DFT results

## diffusion of the Sc self-interstitial along the Σ5 (310)[001] symmetric tilt grain boundary in L12 Al3Sc
DFT (PBEsol) results
remark: not checked against measurements; the defect's lowest form includes an antisite, and might come apart
energy of the defect at the boundary minus that of the same defect in bulk Al3Sc: -3.47 eV